DFT results

At the DD-RSH-CAM level, S substituting for Se in Li4SeO5 (C2/c) (1 in 4) shows a calculated widest band gap in the vicinity of the Fermi level of 7.178 eV and a calculated ε(lowest unoccupied) − ε(highest occupied) of 7.178 eV.
According to r2SCAN+SOC, neutral H at an interstitial site (Hᵢ) in VMo₂ (I4/mmm) (supercell size: 27 atoms) has a mean density of states in a window of roughly ±0.4 eV centred on EF of 0.514 states/eV per atom.
At the HSE12s+SOC level, the (1 0 1) facet of NbRh (P4/mmm) (6.8 Å thick film) shows a calculated bandgap energy of 0.0 eV. In experiments on bulk NbRh (L1_0, P4/mmm), the band gap is 0 eV (a metal, no gap).
At the PBEsol level, Ta5W (Cmmm) shows a mean density of states in a window of roughly ±0.2 eV centred on EF of 1.110 states/eV per atom.
At the PET-OMat-S (machine-learned potential) level, ordered In₀.₇₅Al₀.₂₅As (Fmm2) shows an atomic volume of 28 Å³ per atom.
At the r2SCAN level, the (1 1 0) facet of Rb₂VF₂Cl₄ (C2/m) (11.2 Å thick film) shows a specific surface energy of 0.1 J m-2.
At the r2SCAN level, Pt on the Ir site (Pt_Ir) in YIrSn (Pnma) (1-in-8 replacement) shows a mean density of states in a window of roughly ±0.4 eV centred on EF of 0.533 states/eV per atom.
According to PBEsol, the (101) surface of Ca5Pd4Ag (P4/mmm) (3.4 Å film) has a specific surface energy of 1.0 J m-2.